1. DyAgCu4 (F-43m): PET-OMat-S (machine-learned potential) volume per atom 15.1 Å³/atom
2. Pt2NiZn (I4/mmm), spins alternating (110) planes: HISS DOS within ~0.4 eV of EF 0.216 states/eV per atom, highest spin magnetic moment among all atomic sites 1.430 Bohr magnetons
3. ordered Ge0.375Sn0.375Si0.25 (Cm): GFN1-xTB (tight binding) volume per atom 26.4 Å³/atom
4. GaSCl (Amm2), +1.5% biaxial strain in the (001) plane: HSE06+D3 computed band gap 3.77 eV